compound	space group	system	functional	remark	result	experimental value
SrCa$_{3}$Rh	Pm$\bar{3}$m	-	r²SCAN	-	λ$_{e}$-ph 0.190; average distance an electron travels between collisions at 300 K 12.31 nm	-
LaYPtGe	Amm2	-	r²SCAN	-	λ$_{e}$-ph 0.288; average distance an electron travels between collisions at 300 K 8.251 nm	-
L12 PtPd$_{3}$	-	-	GGA-PBEsol	-	λ$_{e}$-ph 0.374; average distance an electron travels between collisions at 300 K 6.867 nm	-
Ta$_{2}$Nb$_{2}$CN	Imm2	-	GGA-PBEsol	doubtful	λ$_{e}$-ph 1.042; average distance an electron travels between collisions at 300 K 1.352 nm	-
SrCaCuGa	Amm2	on the lattice of SrCaPdGa	GGA-PBEsol	-	λ$_{e}$-ph 0.426; average distance an electron travels between collisions at 300 K 5.375 nm	-
TaZrMo$_{2}$P$_{4}$	Amm2	-	r²SCAN	-	λ$_{e}$-ph 0.189; average distance an electron travels between collisions at 300 K 9.825 nm	-
Ti$_{2}$O	Cmcm	-	GGA-PBEsol	-	λ$_{e}$-ph 0.326; average distance an electron travels between collisions at 300 K 5.792 nm	-
YCu3Ga2	Cmmm	on the lattice of YCu3Al2	GGA-PBEsol	-	λ$_{e}$-ph 0.362; average distance an electron travels between collisions at 300 K 9.335 nm	-
AgPtSb	F$\bar{4}$3m	-	r²SCAN	doubtful: two programs disagree under PBEsol	λ$_{e}$-ph 1.119	-
Pd$_{3}$Au	Cmmm	-	r²SCAN	-	λ$_{e}$-ph 0.302; average distance an electron travels between collisions at 300 K 9.542 nm	-
LaAuZn2Ge	Imm2	-	r²SCAN	-	λ$_{e}$-ph 0.437; average distance an electron travels between collisions at 300 K 7.658 nm	-
TaTiW	Imma	at the lattice parameters of ZrTiW	r²SCAN	-	λ$_{e}$-ph 0.489; average distance an electron travels between collisions at 300 K 2.827 nm	-
β-Sn	-	ε_[110] = +3%, uniaxial	GGA-PBEsol	-	λ$_{e}$-ph 0.803; average distance an electron travels between collisions at 300 K 8.570 nm	unstrained Sn (I41/amd): electron–phonon coupling constant 0.7
Ta3WCN3	Pm	-	GGA-PBEsol	doubtful	λ$_{e}$-ph 0.055; average distance an electron travels between collisions at 300 K 55.30 nm	-
TiIr$_{7}$	Fm$\bar{3}$m	-	r²SCAN	-	λ$_{e}$-ph 0.407; average distance an electron travels between collisions at 300 K 8.239 nm	-
TiMo$_{3}$B$_{4}$	Pmm2	at the lattice parameters of TiNb$_{3}$B$_{4}$	r²SCAN	-	λ$_{e}$-ph 0.514; average distance an electron travels between collisions at 300 K 4.869 nm	-
TaTiSi$_{4}$	Amm2	at the lattice parameters of ZrTiSi$_{4}$	r²SCAN	-	λ$_{e}$-ph 0.729; average distance an electron travels between collisions at 300 K 3.398 nm	-
Ta2WTi	Fm-3m	on the lattice of Ta2WRu	r²SCAN	-	λ$_{e}$-ph 0.992; average distance an electron travels between collisions at 300 K 2.664 nm	-
TiSn2	Fddd	-	r²SCAN	-	λ$_{e}$-ph 0.258; average distance an electron travels between collisions at 300 K 10.57 nm	-
CaYSn$_{2}$	Amm2	-	r²SCAN	-	λ$_{e}$-ph 0.514; average distance an electron travels between collisions at 300 K 4.846 nm	-
Hf$_{2}$ZrVN$_{2}$	Pm	-	r²SCAN	-	λ$_{e}$-ph 0.388; average distance an electron travels between collisions at 300 K 4.492 nm	-
Ti$_{2}$NbSn	Cmcm	-	r²SCAN	-	λ$_{e}$-ph 0.492; average distance an electron travels between collisions at 300 K 2.564 nm	-
L12 Ni$_{3}$Sn	-	-	GGA-PBEsol	doubtful	λ$_{e}$-ph 0.094; average distance an electron travels between collisions at 300 K 19.04 nm	-
HfCuZn$_{2}$	F$\bar{4}$3m	-	r²SCAN	-	λ$_{e}$-ph 0.418; average distance an electron travels between collisions at 300 K 7.254 nm	-
Ru$_{7}$Ir	Fmm2	-	r²SCAN	-	λ$_{e}$-ph 0.451; average distance an electron travels between collisions at 300 K 7.989 nm	-
MgAlB$_{4}$	Immm	-	GGA-PBEsol	-	λ$_{e}$-ph 0.305; average distance an electron travels between collisions at 300 K 35.28 nm	-
AuCuZn$_{2}$	Pmmn	-	r²SCAN	-	λ$_{e}$-ph 0.376; average distance an electron travels between collisions at 300 K 15.15 nm	-
PtPd2Cu	Cmmm	-	r²SCAN	-	λ$_{e}$-ph 0.270; average distance an electron travels between collisions at 300 K 10.31 nm	-
TaZr$_{2}$Ge$_{6}$	C222	-	r²SCAN	-	λ$_{e}$-ph 0.361; average distance an electron travels between collisions at 300 K 9.654 nm	-
SrZn$_{2}$	Cmmm	-	GGA-PBEsol	doubtful: the cell's symmetry or starting geometry may have kept it from a lower structure	λ$_{e}$-ph 0.520; average distance an electron travels between collisions at 300 K 6.218 nm	-
Sc$_{3}$NbO	Pm$\bar{3}$m	-	r²SCAN	-	λ$_{e}$-ph 0.971; average distance an electron travels between collisions at 300 K 1.829 nm	-
W2NbSi6	Fmmm	-	r²SCAN	-	λ$_{e}$-ph 0.230; average distance an electron travels between collisions at 300 K 12.40 nm	-